Calculations on an O atom (neighbours Ga at 1.85 Å (which has 4 O), Zn at 2.04 Å (5 O), In at 2.22 Å (5 O), Zn at 2.37 Å (5 O); 3.62 Å from the defect) at an O vacancy holding one H (charge -1; as H on metal; the missing O was bonded to 3 In and 1 Zn; nearest metals Zn at 1.7 Å, In at 2.0 Å, In at 2.3 Å, In at 2.3 Å and Zn at 3.0 Å) in amorphous InGaZnO4 with DFT-r2SCAN (remark: such values missed their lab check; a learned potential made the glass; it may ionize in a larger cell; metals trap two of the electrons, and in HSE06 such forms are almost never as stable as charge +1) yield a C_Q (e²qQ/h) of ¹⁷O of 3.31 MHz and an EFG tensor asymmetry of 0.85.
With LAK on r2SCAN geometries, we obtain for an O atom (neighbours Ga at 1.92 Å (which has 4 O), Zn at 1.96 Å (3 O), Zn at 2.00 Å (4 O), Zn at 2.13 Å (4 O); 2.62 Å from the defect) at an O vacancy holding one H (charge +1; as H on metal; the missing O was bonded to 2 In and 2 Zn; nearest metals In at 2.0 Å, Zn at 2.2 Å, In at 2.3 Å, Zn at 2.6 Å and In at 3.4 Å) in amorphous phase of In-Ga-Zn-O with 4:2:3 cation stoichiometry (remark: such values missed their lab check; a learned potential made the glass) a C_Q (e²qQ/h) of ¹⁷O of 1.66 MHz and an EFG tensor asymmetry of 0.66.